Compound & Case & Theory & Remark & Energy of substitution [eV] \\
\hline
gamma-Y$_{2}$Si$_{2}$O$_{7}$ & In$_{Si}$, on 1 of 8 sublattice sites & BEEF-vdW & doubtful: it includes the strain energy of another functional's geometry & 7.26 \\